DFT results

According to GGA-PBEsol, the (112̄0) facet of ordered Hf₀.₇₅Ti₀.₂₅As (P3m1, #156) (7.4 Å thin film) has a mean distance to the nearest neighbour of 2.550 Å, a distance between the film's outermost nuclei of 6.262 Å and a shortest distance between two atoms of 2.424 Å.
According to GGA-PBEsol, neutral interstitial strontium (Srᵢ) in Mn₂SrBaO₅ (P4/mmm, #123) (36-atom cell, μ_i = μ_i(pure element)) (remark: not the ground state) has a formation energy of 4.28 eV.
At the r²SCAN level, neutral interstitial hydrogen (Hᵢ) in Zn₄Sr₂GeSi₃ (P4̄m2, #115) (supercell of 30 atoms) shows a largest shift of a host atom of 0.355 Å.
At the r²SCAN level, the (110) facet of La₅As₄S (I4/mmm, #139) (6.1 Å thin film) shows a mean distance to the nearest neighbour of 2.960 Å, a distance between the film's outermost nuclei of 3.107 Å and a shortest distance between two atoms of 2.855 Å.
At the HSE06 level, a neutral Ge vacancy (next to 1 C) in Sn2Ge3C (Cm) (30-atom cell) (remark: doubtful: the average over energy may be far from the value at the Fermi level itself, and can even change the other way) shows a density of states within about 0.4 eV of the Fermi level of 0.141 states/eV per atom.
According to r²SCAN, the (110) facet of ordered Hf₀.₆Ti₀.₄N (I4/mmm, #139) (8.8 Å thin film) has a mean distance to the nearest neighbour of 2.105 Å, a distance between the film's outermost nuclei of 6.763 Å and a shortest distance between two atoms of 1.989 Å.
According to GGA-PBEsol, Pd₃NbMg₂ (P4/mmm, #123) (remark: without LO-TO splitting) has a highest zone-center phonon of 293 cm-1.
At the HSE06 level, a manganese substitutional on germanium (Mn_Ge) in A15 V₃Ge (Pm3̄n, #223) (substitution level 1/8) (remark: doubtful: it includes the strain energy of another functional's geometry) shows a substitution energy of 3.14 eV.
At the LDA level, H₄Hg₂N₂BrCl (Pmm2, #25) shows a bulk modulus of 49 GPa.
According to HSE06, the (11-20) surface of CaSn2Te3 (P-3m1) (8.9 Å film) has an electron affinity of 3.17 eV.
At the GGA-PBEsol level, Ni₂CeGe₂ (I4/mmm, #139) shows a reflectance at 589 nm of 44.96 %, a refractive index at 589 nm of 2.337, an extinction coefficient at 589 nm of 2.418, a refractive index at 193 nm of 1.813 and an extinction coefficient at 193 nm of 2.345.
At the optB86b-vdW level, neutral selenium on the sulfur site (SeS) (site 3 of 3) in Ge₈S₃Se₄Te (Pm, #6) (supercell of 32 atoms) shows a calculated widest gap near the Fermi level of 0.808 eV and a calculated gap between filled and empty levels of 0.808 eV.
According to r2SCAN+SOC, the (101) facet of Ru₂WTa₃ (P4/mmm, #123) (9.0 Å thin film) has a calculated band gap of 0.00 eV.
At the HSE06 level, ZnAg₂SiS₄ (Pc, #7) shows a lattice constant a of 6.442 Å, a lattice constant b of 6.603 Å and a lattice constant c of 10.21 Å.
At the r²SCAN level, an indium substitutional on gallium (InGa) (9-fold site) in Ga₄Nb₅ (P6₃/mcm, #193) (substitution level 1/16) shows a lattice constant a of 7.989 Å, a lattice constant c of 5.453 Å, a mean distance from the doped site to its 9 nearest neighbours of 2.883 Å and a change in volume per atom of 1.096 %.
According to HSE06, MoZr₂Si₂ (P4/mbm, #127) has a density of states within about 0.4 eV of the Fermi level of 0.284 states/eV per atom.
According to MVS, a manganese substitutional on titanium (MnTi) in Ti₂Sr₂As₂OF₂ (I4/mmm, #139) (25% Mn substitution) has a density of states within about 0.4 eV of the Fermi level of 0.247 states/eV per atom, a spin polarisation near the Fermi level of -18.74 %, a net spin moment of the cell of 4.59 μB and a largest spin moment on one atom of 3.988 μB.
According to MS-PBEl, SnCd₂Cs₂Te₄ (C2/m, #12) (remark: doubtful) has an electron effective mass of 0.33 m_e.
According to PBEsol+SOC, Ce₂LiO₃H (Immm, #71) has a density of states within about 0.2 eV of the Fermi level of 1.599 states/eV per atom, a largest spin moment on one atom of 0.695 μB and a largest orbital moment on one atom, in size of 0.638 μB.
According to LDA, a neutral potassium vacancy defect (VK) in CdK₂N₁₂ (C2/m, #12) (45-atom cell, μ_i = μ_i(pure element)) (remark: doubtful: it includes the strain energy of another functional's geometry) has a formation energy of 4.80 eV.
At the LDA level, neutral nickel on the lead site (NiPb) (7-fold site) in Pb₄Ni₃La₄ (R3, #146) (supercell of 33 atoms) shows a density of states within about 0.4 eV of the Fermi level of 0.778 states/eV per atom.
At the LDA level, a sheet of NbS2Br2 (C2/m) (2 layers) shows an ionization potential of 5.78 eV.
At the r2SCAN+rVV10 level, a scandium substitutional on lead (ScPb) (site 2 of 2) in Pb₃O₄ (lead(II,IV) oxide) (Pbam, #55) (substitution level 1/12) shows a calculated widest gap near the Fermi level of 1.023 eV and a calculated gap between filled and empty levels of 0.000 eV. In the lab, undoped Pb3O4 (P42/mbc) shows a band gap of 2.1 eV (diffuse reflectance spectroscopy).
According to GGA-PBEsol, the (101̄0) facet of NiPt₅ (P6̄2m, #189) (12.2 Å thin film) has a magnetic moment of 0.24 μB/atom.
At the HSEsol level, a (11-20) film of ordered Cs₀.₈K₀.₂H (~9 Å thick, indexed on the ordered crystal's axes, outermost Cs replaced by Rb) shows an electron affinity of 0.73 eV.
At the optB88-vdW level, the (101̄0) facet of InRuZr₆ (R3̄, #148) (4.7 Å thin film) shows a density of states within about 0.2 eV of the Fermi level of 1.266 states/eV per atom.
At the HSE06 level, a (010) film of NbHf₃VC₅ (~9 Å thick, indexed on the ordered crystal's axes, outermost Nb replaced by Ti) shows a calculated band gap of 0.00 eV.
According to r²SCAN, AlZn₃Zr₄ (P4/mmm, #123) has a volume of 18.6 Å³/atom.
At the HSE06 level, the (001) surface of CaLaAgSe3 (P21/m) (17.9 Å film) shows an ionization potential of 5.49 eV.
According to PBEsol+DMFT, Fe2P2O7 (C2/m) has a largest lasting moment of a d shell in the paramagnet of 3.874 μB and a largest instantaneous moment of a d shell of 3.891 μB.
At the r2SCAN+SOC level, a tin substitutional on magnesium (SnMg) in Ga₃Pd₂RhMg₃ (P6̄2m, #189) (substitution level 1/9) (remark: doubtful: it includes the strain energy of another functional's geometry) shows a substitution energy of 0.53 eV.
At the GGA-PBEsol level, neutral interstitial oxygen (Oᵢ) in Mo₈W (I4/mmm, #139) (supercell of 27 atoms) shows a density of states within about 0.4 eV of the Fermi level of 0.654 states/eV per atom.